Computed values

Task: estimate the TPSS result for Mo1 Na1 O2 [R-3m].
Answer: density of states N(E) averaged over approximately EF ± 0.2 eV 0.271 states/eV per atom and ⟨vF⟩ 6.251 10⁵ m/s

Q: What does LDA give for Fe2 Mn1 [C2/m]?
A: The density of states N(E) averaged over approximately EF ± 0.4 eV is 1.359 states/eV per atom and the maximum local spin moment is 1.019 Bohr magnetons.